Computed values

Calculations on the (011) surface of CsLiCrO4 (space group P21/c) (no spin) with DFT-r2SCAN yield an ionization energy of 6.34 eV.